harmonic transition-state theory on r2SCAN+rVV10//rev-vdW-DF2 run on conversion of adsorbed CH2CH and adsorbed oxygen into adsorbed C2H2 and adsorbed OH on Ir(111) (remark: the same calculation in rev-vdW-DF2 missed its lab check on barriers) finished: log10 of the forward rate coefficient in s⁻¹ per surface site at 200 °C, for unit coverages of the reactants = 0.4, log10 of the forward rate coefficient in s⁻¹ per surface site at 300 °C, for unit coverages of the reactants = 2.7, log10 of the forward rate coefficient in s⁻¹ per surface site at 400 °C, for unit coverages of the reactants = 4.4, log₁₀(k_−1/s⁻¹), reverse step, per site with θ = 1 for each reacting adsorbate, T = 300 °C = 0.8
harmonic transition-state theory on rev-vdW-DF2 run on carbon-depositing step CH3C* → CH3* + C* on silicon-terminated TaSi2(10-12) (remark: this method missed its lab check on barriers; the surface itself rearranges) finished: log₁₀ of the forward rate constant kf (s⁻¹) at 200 °C = -7.4, log₁₀ of the forward rate constant kf (s⁻¹) at 300 °C = -3.7, log₁₀ of the forward rate constant kf (s⁻¹) at 400 °C = -1.1, log₁₀(k_−1/s⁻¹), reverse step, per site with θ = 1 for each reacting adsorbate, T = 300 °C = 0.6
harmonic transition-state theory on RPBE//rev-vdW-DF2 run on hydrogen transfer from adsorbed CH2OH to the Si-terminated (10-11) surface of hexagonal MoSi2 to form adsorbed CHOH (remark: the surface itself rearranges) finished: log₁₀ of the forward rate constant kf (s⁻¹) at 200 °C = 5.3, log₁₀ of the forward rate constant kf (s⁻¹) at 300 °C = 6.8, log₁₀ of the forward rate constant kf (s⁻¹) at 400 °C = 7.8
harmonic transition-state theory on rev-vdW-DF2 run on reaction AlH(hfac)* → Al(hfac)* + H* on Al-terminated θ-CuAl2(001), hfac: hexafluoroacetylacetonate (remark: this method missed its lab check on barriers; the saddle has no imaginary mode on a rigid slab) finished: log₁₀ of the forward rate constant kf (s⁻¹) at 200 °C = 2.4, log₁₀ of the forward rate constant kf (s⁻¹) at 300 °C = 4.3, log₁₀ of the forward rate constant kf (s⁻¹) at 400 °C = 5.6, log₁₀(k_−1/s⁻¹), reverse step, per site with θ = 1 for each reacting adsorbate, T = 300 °C = 10.0
harmonic transition-state theory on optB88-vdW//rev-vdW-DF2 run on reaction PhEt* + O* → cyclo[C(CHCH3)CHCHCHCHCH]* + OH* on Mo(321), PhEt: ethylbenzene (remark: the same calculation in rev-vdW-DF2 missed its lab check on barriers) finished: log10 of the forward rate coefficient in s⁻¹ per surface site at 200 °C, for unit coverages of the reactants = 1.2, log10 of the forward rate coefficient in s⁻¹ per surface site at 300 °C, for unit coverages of the reactants = 3.2, log10 of the forward rate coefficient in s⁻¹ per surface site at 400 °C, for unit coverages of the reactants = 4.6, log₁₀(k_−1/s⁻¹), reverse step, per site with θ = 1 for each reacting adsorbate, T = 300 °C = 1.7
harmonic transition-state theory on r2SCAN+rVV10//rev-vdW-DF2 run on reaction AlH(Cp)* → Al(Cp)* + H* on Al-terminated RuAl(100) (remark: the same calculation in rev-vdW-DF2 missed its lab check on barriers) finished: log₁₀ of the forward rate constant kf (s⁻¹) at 200 °C = 4.2, log₁₀ of the forward rate constant kf (s⁻¹) at 300 °C = 5.8, log₁₀ of the forward rate constant kf (s⁻¹) at 400 °C = 7.0, log₁₀(k_−1/s⁻¹), reverse step, per site with θ = 1 for each reacting adsorbate, T = 300 °C = 12.7
harmonic transition-state theory on rev-vdW-DF2 run on loss of one H atom from adsorbed CH3C(CH3)OH to the Ru(0001) surface, leaving CH3C(CH3)O* and H* (remark: this method missed its lab check on barriers) finished: log₁₀ of the forward rate constant kf (s⁻¹) at 200 °C = 7.5, log₁₀ of the forward rate constant kf (s⁻¹) at 300 °C = 8.5, log₁₀ of the forward rate constant kf (s⁻¹) at 400 °C = 9.2, log₁₀(k_−1/s⁻¹), reverse step, per site with θ = 1 for each reacting adsorbate, T = 300 °C = 2.4
harmonic transition-state theory on optB88-vdW//rev-vdW-DF2 run on formation of AlCl* and CH3CH(CH3)O* from Al(CH3CH(CH3)O)Cl* on the Al3Ti(110) surface terminated by aluminum (remark: the same calculation in rev-vdW-DF2 missed its lab check on barriers; the saddle has no imaginary mode on a rigid slab) finished: log₁₀ of the forward rate constant kf (s⁻¹) at 200 °C = 5.0, log₁₀ of the forward rate constant kf (s⁻¹) at 300 °C = 6.4, log₁₀ of the forward rate constant kf (s⁻¹) at 400 °C = 7.3, log₁₀(k_−1/s⁻¹), reverse step, per site with θ = 1 for each reacting adsorbate, T = 300 °C = 10.7